Calculated properties

GGA-PBEsol predicts that triclinic Mg₂Ta₂O₇ [P1̄] has a ΔHf of -2.9 eV atom⁻¹. SCAN gives a substitutional Hf impurity at the Ir site in hexagonal Ca₅Ir₃O₁₂ [P6̄2m] (1 in 6) (remark: doubtful: it includes the strain energy of another functional's geometry) a substitutional energy of -8.0 eV. HSE06 hybrid DFT predicts that a substitutional Ag impurity at the Mg site (next to 2 Au, 4 Mg and 6 Pt) in monoclinic Mg₆Pt₅Au [P2/m] (1 in 12) has a near-Fermi-level density of states (DOS, window half-width ≈ 0.4 eV) of 0.186 states/eV per atom. GGA-PBEsol gives a (100) slab of monoclinic TaW₂Mo₈ [C2/m] (11.2 Å film) an E_vac − EF of 4.1 eV. PBEsol+DMFT gives Nb2Mo3WCr2N4 [I4mm] a theoretical energy gap of 0.0 eV. HSE06 hybrid DFT predicts that the (10-10) surface of MgYAl [P63/mmc] (4.4 Å film) has a theoretical energy gap of 0.0 eV. GGA-PBEsol predicts that tetragonal SnMoO₄ [I4₁md] (remark: not the ground state) has a net spin moment of 0.3 μB/atom. r2SCAN meta-GGA gives the (110) surface of CrMn2Al [P4/mmm] (4.0 Å film) (remark: doubtful) a near-Fermi-level density of states (DOS, window half-width ≈ 0.2 eV) of 0.564 states/eV per atom, a degree of spin polarisation around EF of -13.29 % and a max. atomic spin moment ms of 3.239 Bohr magnetons. GGA-PBEsol predicts that Ta2Te3 [P21/m] has a mean nearest-neighbor separation of 2.756 Å, a b lattice parameter of 3.534 Å and a mean separation ⟨d⟩ between tellurium and its 3 closest neighbors of 2.789 Å. GGA-PBEsol predicts that Hf4Ni2AsP [P-1] has a volume of 16 Å^3/atom. rVV10 gives a sheet of Li2OsCl6 [R-3] (1 layer) an E_vac − EF of 6.3 eV. SevenNet-l3i5 (machine-learned potential) gives a substitutional P impurity at the C site in hexagonal Si₃C [P6̄m2] (1 in 8) a substitutional energy of -1.5 eV. r2SCAN meta-GGA gives the (010) surface of Rb3Li2I5 [Immm] (9.1 Å film) a theoretical energy gap of 3.9 eV. GW (G₀W₀@r²SCAN) gives a substitutional Pb impurity at the Sr site in NaCl-type SrO (1 in 16) a theoretical widest band gap in the vicinity of the Fermi level of 4.195 eV and a theoretical occupied-unoccupied gap of 4.195 eV. When undoped SrO (Fm-3m) is measured, the band gap is 5.77 eV. SCAN+rVV10 predicts that La5Si2Te [Fmmm] has a near-Fermi-level density of states (DOS, window half-width ≈ 0.4 eV) of 1.115 states/eV per atom. HSE06 hybrid DFT gives a (112̄0) slab of trigonal Mg₂PbS₃ [P3̄m1] (5.7 Å film) an E_vac − E_CBM of 3.9 eV. MACE-MPA-0 (machine-learned potential) predicts that a neutral In-on-Ir antisite in IrInO4 [P2/c] (24-atom cell, from the pure elements) has an E_f of -1.5 eV. GGA-PBEsol predicts that a (101̄0) slab of Hf₂Ni₄ZnGa (about 10 Å thick, with Pt for the outermost Ni) has a mean nearest-neighbor separation of 2.466 Å, a thickness between the outermost atoms of 9.606 Å and a minimum distance d_min from a substitution site to any atom in the rest of the slab of 2.462 Å. GGA-PBEsol predicts that a substitutional La impurity at the Ca site in tetragonal BaCaCuBiO₅ [P4mm] (1 in 4) has a near-Fermi-level density of states (DOS, window half-width ≈ 0.4 eV) of 0.286 states/eV per atom, a M_tot per cell of 0.000 Bohr magnetons and a max. atomic spin moment ms of 0.000 Bohr magnetons. DFT-LDA gives a two-dimensional structure of monoclinic Zr₃Se₄Te₂ [C2/m] (2 layers) a theoretical energy gap of 0.0 eV. MS-PBEl gives orthorhombic Ag₃Pd₃InSb [Imm2] a volume of 17 Å^3/atom. HSE06 hybrid DFT predicts that a (100) slab of orthorhombic LiSrBi [Pnma] (12.1 Å film) (remark: doubtful: the cells may differ in a second way, such as a distortion that only some of them made, so their differences needn't come from the stated change) has a theoretical lowest direct band-gap energy E_dir of 0.911 eV. PET-OMat-S (machine-learned potential) gives tetragonal Hf₄RhIn [P4/mmm] a ΔHf of -0.4 eV atom⁻¹. r2SCAN meta-GGA gives triclinic Ba₂Pt₂Ga₃Pb [P1] a near-Fermi-level density of states (DOS, window half-width ≈ 0.4 eV) of 0.494 states/eV per atom. GGA-PBEsol gives monoclinic Mn₃FeB₃C [Pm] a theoretical energy gap of 0.0 eV. MACE-MPA-0 (machine-learned potential) gives rhombohedral AgInSeTe [R3m] a compression modulus of 41 GPa. r²SCAN+SOC predicts that a (100) slab of tetragonal Zr₃TiN₄ [I4/mmm] (9.0 Å film) has a γ_surf of 1.5 J m⁻². r²SCAN+rVV10 gives the (001) surface of FeAl [Imma] (12.2 Å film) a γ_surf of 1.9 J m⁻². HSE06 hybrid DFT predicts that a (100) slab of tetragonal PuOF [P4/nmm] (9.8 Å film) has a net spin moment of 1.7 μB/atom. HSE06 hybrid DFT gives a substitutional Cd impurity at the Mg site in tetragonal MgHfIr₂ [P4/mmm] (1 in 8) a theoretical occupied-unoccupied gap of 0.000 eV. GGA-PBEsol gives the neutral Si vacancy (site 1 of 6) in monoclinic VMoPt₄Si₆ [Pm] (24-atom cell) a near-Fermi-level density of states (DOS, window half-width ≈ 0.4 eV) of 0.423 states/eV per atom. optPBE-vdW gives a (110) slab of LaCu₂SnSb (about 9 Å thick ({100} on the underlying tetragonal axes), with Zn for the outermost Cu) an E_vac − EF of 4.0 eV.